DFT results

monoclinic Co2 Fe5 Ni1 in Pm, neutral vacancy on the Ni sublattice, 32-atom cell, chemical potentials of the pure elements by r2SCAN+rVV10 (remark: doubtful: it includes the strain energy of another functional's geometry) -> energy of formation 2.31 eV
monoclinic Al3 As6 B1 In2 in Cm, neutral vacancy on the Al sublattice (site 1 of 3), 36-atom cell, chemical potentials of the pure elements by DFT-r2SCAN -> energy of formation 3.94 eV
trigonal Fe1 Si2 Zr6 in P31m, neutral vacancy on the Si sublattice, 27-atom cell, chemical potentials of the pure elements by PET-OMat-S (machine-learned potential) -> energy of formation 3.30 eV
InGa6AlN8 in P-4m2, neutral Ga vacancy (site 2 of 2), 32-atom cell, from the pure elements by DFT-PBEsol -> energy of formation 7.40 eV